Within HSE, the NiCo2Hf3Si3 (11-20) surface [P3m1] (3.9 Å thick layer) is found to have a workfunction of 3.41 eV. Y2SiSe [I41/amd] was studied in r²SCAN, where its formation enthalpy equals -1.55 eV atom⁻¹. Within HSE, BiAg5Te6 [C2/m] is found to have a N(E) within ~0.4 eV of E_F of 0.460 states/eV per atom. Within r²SCAN, a nanosheet of Pt3VS4Se4 [Pm] (thickness 1 layer) is found to have a net magnetization of 0.08 μB/atom.